DFT results

* MgGeAs2 (I-42d): r2SCAN+rVV10 density 4.20 g/cm³, energy above competing phases 13 meV/atom, cohesive energy 3.35 eV/atom
* CrZn3O6 (P-1): r2SCAN+rVV10 density 5.04 g/cm³, energy above competing phases 51 meV/atom, cohesive energy 4.29 eV/atom
* Pt5Ge (C2/m): r2SCAN density 18.92 g/cm³, energy above competing phases 17 meV/atom, cohesive energy 5.56 eV/atom, states at Fermi level 0.66 per eV per atom
* SnBi2Se4 (R-3m): vdW-DF3-opt2 density 7.14 g/cm³, energy above competing phases -1 meV/atom
* Magnéli phase V5O9: r2SCAN+rVV10 density 4.78 g/cm³, energy above competing phases -1 meV/atom, cohesive energy 6.31 eV/atom
* InAlO3 (R-3): r2SCAN density 6.00 g/cm³, energy above competing phases 60 meV/atom, cohesive energy 5.42 eV/atom
* Ag3AsS4 (Pmn21): r2SCAN density 4.84 g/cm³, energy above competing phases -2 meV/atom, cohesive energy 3.06 eV/atom
* Fe2Al9 (P21/c): r2SCAN density 3.58 g/cm³, energy above competing phases 35 meV/atom, cohesive energy 3.93 eV/atom, states at Fermi level 0.30 per eV per atom
* PtLu (Pnma): r2SCAN density 14.85 g/cm³, energy above competing phases -84 meV/atom, cohesive energy 6.39 eV/atom, states at Fermi level 0.52 per eV per atom
* YSi3 (I4/mmm): r2SCAN density 4.07 g/cm³, energy above competing phases 161 meV/atom, cohesive energy 4.85 eV/atom, states at Fermi level 0.34 per eV per atom
* ZnGa5O8 (F-43m): r2SCAN density 6.06 g/cm³, energy above competing phases 103 meV/atom, cohesive energy 4.64 eV/atom, states at Fermi level 0.08 per eV per atom
* SnOs (P213): r2SCAN density 14.72 g/cm³, energy above competing phases 461 meV/atom, cohesive energy 5.17 eV/atom
* Pt2MgGe (Pnma): r2SCAN+rVV10 density 12.37 g/cm³, cohesive energy 5.11 eV/atom, states at Fermi level 0.323 per eV per atom
* Ni4InSb (P-6m2): r2SCAN density 9.60 g/cm³, energy above competing phases 105 meV/atom, cohesive energy 3.99 eV/atom, states at Fermi level 0.63 per eV per atom
* NiMgGe (Pnma): r2SCAN density 5.76 g/cm³, energy above competing phases -9 meV/atom, cohesive energy 3.78 eV/atom, states at Fermi level 0.39 per eV per atom
* Ga2Ir2Na (P4/nmm): r2SCAN density 10.24 g/cm³, energy above competing phases 142 meV/atom, cohesive energy 4.45 eV/atom, states at Fermi level 0.37 per eV per atom
* Ba5SrO6 (C2/m): r2SCAN density 5.85 g/cm³, energy above competing phases 13 meV/atom, cohesive energy 5.20 eV/atom
* SnIn2ZnP4 (I-4): r2SCAN+rVV10 density 4.67 g/cm³, energy above competing phases 3 meV/atom, cohesive energy 3.38 eV/atom
* TlTi3 (I4/mmm): r2SCAN density 7.85 g/cm³, energy above competing phases 13 meV/atom, cohesive energy 4.09 eV/atom, states at Fermi level 0.56 per eV per atom
* ZnY2O2 (I4/mmm): r2SCAN density 5.06 g/cm³, energy above competing phases 153 meV/atom, cohesive energy 5.65 eV/atom, states at Fermi level 0.21 per eV per atom
* Sn4In2NiY2 (Cmmm): r2SCAN density 7.20 g/cm³, energy above competing phases 18 meV/atom, cohesive energy 3.90 eV/atom, states at Fermi level 0.42 per eV per atom
* Mn3Co4Al (P4/mmm): r2SCAN density 7.79 g/cm³, energy above competing phases 43 meV/atom, cohesive energy 4.26 eV/atom, states at Fermi level 0.64 per eV per atom
* RuMn3Ho4Si4 (P-4m2): r2SCAN density 7.67 g/cm³, energy above competing phases 4 meV/atom, states at Fermi level 0.48 per eV per atom
* BiNdO2Br2 (P4/nmm): r2SCAN density 6.84 g/cm³, energy above competing phases 12 meV/atom
* ScHf3O (Pm-3m): r2SCAN density 10.79 g/cm³, energy above competing phases 239 meV/atom, cohesive energy 6.24 eV/atom, states at Fermi level 1.06 per eV per atom
* ordered ZnTe0.8Se0.2 (P3m1): r2SCAN+rVV10 density 5.64 g/cm³, energy above competing phases 23 meV/atom, cohesive energy 2.68 eV/atom
* Ag2Mg9Ac (I41/amd): r2SCAN density 3.97 g/cm³, energy above competing phases -12 meV/atom, cohesive energy 2.22 eV/atom, states at Fermi level 0.38 per eV per atom
* V6SiC3 (P21/m): r2SCAN density 5.68 g/cm³, energy above competing phases 91 meV/atom, cohesive energy 6.10 eV/atom, states at Fermi level 0.54 per eV per atom
* V2TiN (P4/nmm): r2SCAN density 5.79 g/cm³, energy above competing phases 4 meV/atom, cohesive energy 5.70 eV/atom, states at Fermi level 0.61 per eV per atom
* Nb2S (P4/nmm): vdW-DF3-opt2 density 7.12 g/cm³, energy above competing phases 35 meV/atom, states at Fermi level 0.70 per eV per atom
* BiNbO4 (Pnna): r2SCAN density 7.24 g/cm³, energy above competing phases -38 meV/atom, cohesive energy 5.65 eV/atom [observed: BiNbO4 (phase not stated): density 7.297 g/cm³ (from XRD lattice parameters)]
* α'-Sr2SiO4 (Pnma): r2SCAN density 4.56 g/cm³, energy above competing phases 6 meV/atom, cohesive energy 6.09 eV/atom [observed: density 4.5 g/cm³ (orthorhombic, 298 K)]